Computed values

Crystal & Symmetry & Functional & B_0 [GPa] \\
\hline
Y2Sc3InN6 & Cm, monoclinic & PET-OMAD-S (machine-learned potential) & 177 \\
Zr2NiZnGe2 & Immm, orthorhombic & SevenNet-l3i5 (machine-learned potential) & 126 \\
HfTi2N3 & C2/c, monoclinic & PET-OMat-S (machine-learned potential) & 253 \\
PtNiAl3 & P3m1, trigonal & DFT-PBEsol & 151 \\
WMoGe2Si2 & Amm2, orthorhombic & PET-OMat-S (machine-learned potential) & 181 \\
Cs2CaZnBr6 & Fm-3m, cubic & PET-MAD-S 1.6 (machine-learned potential) & 26 \\
ordered In0.75Ga0.25Sb & P-43m, cubic & PET-MAD-S 1.6 (machine-learned potential) & 44 \\
Sn3Si4 & R3m, rhombohedral & GFN1-xTB (tight binding) & 55 \\